AlAuCuZn [F4̄3m, no. 216]
functional: DFT-LDA
E_form: -0.2 eV atom⁻¹

Fe₅Ge₂Mo [P4̄m2, no. 115]
functional: DFT (PBEsol)
E_form: -0.1 eV atom⁻¹

Au₃Sc₂Y [P4/mmm, no. 123]
functional: r²SCAN+rVV10
E_form: -0.9 eV atom⁻¹

AgBa₂CuGe₆ [Amm2, no. 38]
functional: OFR2
E_form: -0.4 eV atom⁻¹

La₂Ni₂Zn [Immm, no. 71]
functional: PET-OMat-S (machine-learned potential)
E_form: -0.4 eV atom⁻¹

S₂Se₃Te₂Zn₇ [R3m, no. 160]
functional: WC
remark: doubtful: it includes the strain energy of another functional's geometry
E_form: -0.5 eV atom⁻¹

Zr2TiSSe5 [Cm]
functional: DFT-LDA
E_form: -1.4 eV atom⁻¹

CsLaSSe [R3m, no. 160]
functional: r²SCAN+SOC
remark: doubtful: it includes the strain energy of another functional's geometry
E_form: -2.1 eV atom⁻¹